electron-impact fragmentation of SnFCl gas into the cation SnF⁺ and the atomic anion Cl⁻ by B2GP-PLYP-D3(BJ)//ωB97X-D3(BJ) (remark: not checked against measurements) -> thermochemical threshold energy at 0 K 7.72 eV
reaction W(CO)(PH₃)(g) + e⁻ → W(PH₃)(g) + CO⁺(g) + 2e⁻ by ωB97M-V//ωB97X-D3(BJ) (remark: not checked against measurements; a ground state's spin is unsure) -> thermochemical threshold energy at 0 K 15.55 eV
gas-phase ion-pair formation e⁻ + AlH(tBu) → Al(tBu)⁺ + H⁻ + e⁻ by PBE0-D3(BJ)//ωB97X-D3(BJ) (remark: not checked against measurements) -> thermochemical threshold energy at 0 K 8.28 eV
gas-phase dissociative electron attachment e⁻ + HfCpH3 → HfCpH2⁻ + H by PBE0-D3(BJ)//ωB97X-D3(BJ) (remark: not checked against measurements; a ground state's spin is unsure) -> thermochemical threshold energy at 0 K 2.84 eV
reaction CH₂ClI(g) + e⁻ → CH₂Cl⁺(g) + I(g) + 2e⁻ by B2GP-PLYP-D3(BJ)//ωB97X-D3(BJ) (remark: this method's mean absolute error is over its lab check's limit) -> thermochemical threshold energy at 0 K 10.75 eV
gas-phase dissociative ionization e⁻ + VCl3(NHMe) → VCl2(NHMe)⁺ + Cl + 2 e⁻ by B2GP-PLYP-D3(BJ)//ωB97X-D3(BJ) (remark: not checked against measurements; the double hybrid and the other functionals disagree; spin-contaminated) -> thermochemical threshold energy at 0 K 10.88 eV
gas-phase dissociative ionization e⁻ + Si(NMe2)2(OEt) → Si(NMe2)(OEt)⁺ + NMe2 + 2 e⁻ by PBE0-D3(BJ)//ωB97X-D3(BJ) (remark: not checked against measurements) -> thermochemical threshold energy at 0 K 9.71 eV
the gas-phase dissociative ionization e⁻ + NiF3 → NiF2 + F⁺ + 2 e⁻ by B2GP-PLYP-D3(BJ)//ωB97X-D3(BJ) (remark: not checked against measurements; an electronic state is unsure) -> thermochemical threshold energy at 0 K 18.96 eV
dissociative electron capture by HCl yielding Cl⁻ + H in the gas phase by B2GP-PLYP-D3(BJ)//ωB97X-D3(BJ) (remark: not checked against measurements) -> thermochemical threshold energy at 0 K 0.75 eV
dissociative electron ionisation of an isolated CrH₂ molecule giving neutral CrH, H⁺ and 2 outgoing electrons by PBE0-D3(BJ)//ωB97X-D3(BJ) (remark: not checked against measurements) -> thermochemical threshold energy at 0 K 15.59 eV
gas-phase dissociative ionization e⁻ + InMe(NMe3) → In(NMe3)⁺ + CH3 + 2 e⁻ by r²SCAN-D4//ωB97X-D3(BJ) (remark: not checked against measurements) -> thermochemical threshold energy at 0 K 6.94 eV
gas-phase dissociative ionization e⁻ + ZnEtF → ZnF + C2H5⁺ + 2 e⁻ by ωB97M-V//ωB97X-D3(BJ) (remark: not checked against measurements) -> thermochemical threshold energy at 0 K 11.00 eV
the gas-phase dissociative ionization e⁻ + Si(SiH3)F2 → Si(SiH3)F⁺ + F + 2 e⁻ by r²SCAN-D4//ωB97X-D3(BJ) (remark: not checked against measurements) -> thermochemical threshold energy at 0 K 13.72 eV
gas-phase dissociative ionization e⁻ + MoO2Cl2(SMe2) → MoO2Cl2⁺ + Me2S + 2 e⁻ by r²SCAN-D4//ωB97X-D3(BJ) (remark: not checked against measurements) -> thermochemical threshold energy at 0 K 11.96 eV
free-electron attachment to gas-phase P(CF₃) producing the atomic phosphorus anion and neutral CF₃ by PBE0-D3(BJ)//ωB97X-D3(BJ) (remark: not checked against measurements) -> thermochemical threshold energy at 0 K 1.84 eV
dissociation of an isolated TaF₂Cl₂ molecule into TaFCl₂ and F⁻ upon capture of a free electron by CCSD(T)//ωB97X-D3(BJ) (remark: not checked against measurements; a ground state's spin is unsure) -> thermochemical threshold energy at 0 K 2.43 eV
the gas-phase ion-pair formation e⁻ + AsOF2 → AsF2⁺ + O⁻ + e⁻ by PBE0-D3(BJ)//ωB97X-D3(BJ) (remark: not checked against measurements) -> thermochemical threshold energy at 0 K 11.15 eV
the gas-phase ion-pair formation e⁻ + SiH(NMe2)2 → Si(NMe2)2⁺ + H⁻ + e⁻ by CCSD(T)//ωB97X-D3(BJ) (remark: not checked against measurements) -> thermochemical threshold energy at 0 K 8.63 eV
the gas-phase ion-pair formation e⁻ + C2HCl3 → CCl2CCl⁺ + H⁻ + e⁻, parent molecule: trichloroethylene by PBE0-D3(BJ)//ωB97X-D3(BJ) (remark: not checked against measurements) -> thermochemical threshold energy at 0 K 12.74 eV
the gas-phase dissociative electron attachment e⁻ + Zr(NMe2)2(OH) → Zr(NMe2)2⁻ + OH by PBE0-D3(BJ)//ωB97X-D3(BJ) (remark: not checked against measurements) -> thermochemical threshold energy at 0 K 5.18 eV
gas-phase dissociative electron attachment e⁻ + V(NMe2) → V + NMe2⁻ by ωB97M-V//ωB97X-D3(BJ) (remark: not checked against measurements; a ground state's spin is unsure) -> thermochemical threshold energy at 0 K 2.31 eV
gas-phase dissociative electron attachment e⁻ + SiMe(vinyl) → SiMe + C2H3⁻ by PBE0-D3(BJ)//ωB97X-D3(BJ) (remark: not checked against measurements) -> thermochemical threshold energy at 0 K 3.01 eV
reaction IrF(CO)₂(g) + e⁻ → IrF(CO)(g) + CO⁺(g) + 2e⁻ by r²SCAN-D4//ωB97X-D3(BJ) (remark: not checked against measurements; includes a large, rough spin-orbit shift) -> thermochemical threshold energy at 0 K 16.74 eV
the gas-phase dissociative ionization e⁻ + H2S2 → HSS + H⁺ + 2 e⁻, parent molecule: disulfane by CCSD(T)//ωB97X-D3(BJ) (remark: not checked against measurements) -> thermochemical threshold energy at 0 K 16.70 eV